HSE predicts that Ba on Hf's site next to S on O's site in monoclinic HfO2 (space group P21/c) (remark: Ba_Hf–S_O(+4) may not be converged; the host may rearrange around Ba_Hf(+1); a lower state of Ba_Hf(+1) may be missing; S_O(+8) may not be converged) has a binding energy (positive if they attract) (Fermi level at the host's own trapped hole's level) of 0.99 eV.